Simulation summary

AuGeP2 (I-42d, no. 122); r2SCAN; lattice constant a 5.567 Å; lattice constant c 10.70 Å
Na4HF3 (Pm-3m, no. 221); r2SCAN; lattice constant a 4.630 Å
YCu3Al2 (Cmmm), Lu substituting for Y, 1 in 6; r2SCAN; lattice constant a 5.227 Å; lattice constant b 8.734 Å; lattice constant c 4.097 Å; mean distance from the doped site to its 18 nearest neighbours 3.163 Å; change in volume per atom -0.486 %
CaMoSiO5 (C2/c, no. 15), Si-site In, 1 in every 4 substituted; r2SCAN; lattice constant a 6.769 Å; lattice constant b 8.924 Å; lattice constant c 7.275 Å; mean distance from the doped site to its 4 nearest neighbours 2.012 Å; change in volume per atom 3.417 %
Hf6C3N2O (C2/m, no. 12); r2SCAN; lattice constant a 14.17 Å; lattice constant b 3.238 Å; lattice constant c 6.503 Å; density 13.17 g/cm³; mean distance to the nearest neighbour 2.264 Å; β of the conventional cell 103.5 °
ordered Mo0.5W0.5O3 (P4mm, no. 99), W-site vanadium, 1 in every 4 substituted; r2SCAN; lattice constant a 5.265 Å; lattice constant c 4.042 Å; mean distance from the doped site to its 5 nearest neighbours 1.821 Å; change in volume per atom -0.443 %
V-Fe-Ga compound V2FeGa (Ama2, no. 40); PBEsol; lattice constant a 4.553 Å; lattice constant b 6.558 Å; lattice constant c 6.518 Å; density 7.762 g/cm³; mean distance to the nearest neighbour 2.337 Å; shortest distance between two atoms 2.268 Å
Au-Cu compound Au7Cu2 (P-31m, no. 162), Au-site Zn (next to 6 Au and 6 Cu), 1 in every 21 substituted; r2SCAN; lattice constant a 5.027 Å; lattice constant c 6.701 Å; mean distance from the doped site to its 12 nearest neighbours 2.823 Å; change in volume per atom -0.546 %
scheelite lanthanum orthoniobate; r2SCAN; lattice constant a 5.403 Å; lattice constant c 11.61 Å; density 5.799 g/cm³; mean distance to the nearest neighbour 1.974 Å; mean distance from La to its 8 nearest neighbours 2.507 Å [measured: LaNbO4 (monoclinic, C2/c): density = 5.906 g/cm³ (powder, X-ray density, XRD unit cell)]
HgGa2Se2Te2 (C2, no. 5); r2SCAN; lattice constant a 8.388 Å; lattice constant b 11.27 Å; lattice constant c 5.996 Å
In16PoS15Se8 (Cm, no. 8); HSE06; lattice constant a 14.94 Å; lattice constant b 14.95 Å; lattice constant c 13.66 Å
Nb-Mo-Al compound Nb12MoAl3 (Pmmm, no. 47); r2SCAN; lattice constant a 5.171 Å; lattice constant b 5.228 Å; lattice constant c 10.33 Å
NbIrCo4 (F-43m), Mn substituting for Co, 1 in 16; r2SCAN; lattice constant a 6.682 Å; mean distance from the doped site to its 6 nearest neighbours 2.388 Å; change in volume per atom 0.413 %
Fr2Na3I5 (C2/m); PBEsol; lattice constant a 17.25 Å; lattice constant b 4.950 Å; lattice constant c 12.27 Å; density 4.443 g/cm³; mean distance to the nearest neighbour 3.277 Å; β of the conventional cell 124.9 °
Zr-Ti-Ir compound Zr5Ti4Ir4 (I4/m, no. 87); r2SCAN; lattice constant a 10.64 Å; lattice constant c 4.310 Å; density 9.631 g/cm³; mean distance to the nearest neighbour 2.628 Å; shortest distance between two atoms 2.559 Å
orthorhombic perovskite strontium hafnium oxide (Pnma, no. 62); HSE06; lattice constant a 5.801 Å; lattice constant b 8.164 Å; lattice constant c 5.764 Å [measured: a = 4.069 Å (perovskite, on the paper's own axes)]